Computed values

r2SCAN predicts that AlGa2Fe3 (#74) has a net magnetic moment of 0.00 μB per atom.

r2SCAN predicts that ZnAu2Ba2 (#71) has a net magnetic moment of 0.00 μB per atom.

r2SCAN predicts that CoNi2 (Immm) has a shear modulus of 102 GPa and a Young's modulus of 266 GPa.

a constant relaxation time in r²SCAN with spin-orbit coupling predicts that Al4HfC4 (#186) (temperature: 300, doping: 20) has a Seebeck coefficient with 10²⁰ electrons per cm³ at 300 K from the bands alone of -198 μV/K and a Seebeck coefficient with 10²⁰ holes per cm³ at 300 K from the bands alone of 241 μV/K.